According to r²SCAN, Pd at the Cu(111)/Ta2N(0001) coincidence interface (trigonal Ta2N, Ta-terminated) (areal solute density 1/0.72 nm⁻², commensurate 13:9 surface cells, θ = 13.9°, ε(Ta2N) = -1.2%, -1.2%) (remark: this method missed its lab check; an idealized interface, with no sites tried inside the Ta2N; the conductor would break within itself first) has a Rice-Wang change in work of separation per solute atom, solute on the Cu fracture surface (negative if embrittling) of -0.12 eV and a work of separation with solute minus that without, per area (solute on the Cu side of the fracture) of -0.03 J m⁻².